Computed values

[GGA-PBE] CsCl-type AuLi (remark: without LO-TO splitting): maximum zone-center phonon frequency (no LO-TO splitting) = 320 cm-1